DFT results

| formula | symmetry | case | theory | remark | result |
|---|---|---|---|---|---|
| α-cristobalite SiO2(101) with 4.9 single silanols per nm² | - | Mo atom (in Cl2MoO; bonded to O and 2 Cl, and to 2 O of the surface) of the adsorbed product of the step O-MoOCl3* + H → O-MoOCl2* + HCl (earlier: MoOCl4 binds at O-H and loses Cl as HCl), coverage 0.61 per nm² | HSE06 ΔSCF on r²SCAN+rVV10 geometries | its lab check passed, but had no case like this; its calibration, in a metal, may not carry over; the product may have lower forms; about the mean of a spin-split line; functionals disagree widely; less sure for a transition metal in a compound | Mo 3d5/2 core ionization energy (relative to the vacuum level of the surface with no adsorbate, calibrated using one experimental peak) 238.47 eV |
| amorphous HfO₂ with an initial OH coverage of 6.7 nm⁻², after substitution of 0.8 OH/nm² by Cl | - | reaction OH(surface) + 1/2 Cl2(g) → Cl(surface) + 1/2 O2(g) + 1/2 H2(g), simulation cell with a 1.20 nm² cross-section parallel to the surface | HSE06//r²SCAN+rVV10 | not checked against measurements; one patch of a glass that a learned potential made | coverage-averaged reaction energy, 0 → this coverage 0.92 eV |
| IGZO (InGaZnO₄) | #10 | oxygen self-interstitial adjacent to interstitial hydrogen, Ga and Zn ordered in rows, charge -1, C1 but nearly Cs symmetry, atom: the defect's H, with 1 O as neighbours | r²SCAN | the defect has a further local mode, which wasn't calculated | largest wavenumber from the one-atom partial Hessian (rest of the lattice frozen) 3689 cm^-1; single-atom vibrational frequency along the axis of intermediate stiffness with all other atoms frozen 796 cm^-1; lowest vibrational wavenumber from the single-atom partial Hessian (all other atoms frozen) 653 cm^-1 |
| the reaction CH2CHCHCH* + O* → CH2CHCHC* + OH* on Ru(10-11) | - | - | rev-vdW-DF2 | - | C-H separation at the saddle point for the dissociating bond 1.32 Å; H-O bond length in the transition state (forming bond) 1.37 Å; rigid-slab imaginary frequency at the first-order saddle point, given as a positive number 1396 cm^-1; q_Bader(ads) at the TS -1.23 e; ZPE correction to Ea,fwd -0.12 eV |